Computed values

Calculations on a surface O atom (bonded to H and 2 Zn; donating an H bond to O; 0.2 Å above the adsorbate-free surface's top heavy atom) beside intact adsorbed H2S on hydroxylated wurtzite ZnO(0001) with a bridging OH density of 5.6 × 10¹⁴ cm⁻² (coverage 0.92 × 10¹⁴ cm⁻²) with r2SCAN ΔSCF on r2SCAN+rVV10 geometries (remark: its lab check passed, but had no case like this; the slab has an unscreened polarization field; at best metastable, as a reacted form is lower; a bond of the surface opens) yield a final-state (screening) part of the O 1s shift (relative to the substrate's own line) of 0.81 eV.